Computed values

Cd3ZnSTe2Se in Pm; vdW-DF-cx (remark: doubtful: it includes the strain energy of another functional's geometry); energy of mixing from Cd3ZnSTe3 and Cd3ZnSSe3 in the Amm2 structure 16.94 meV/atom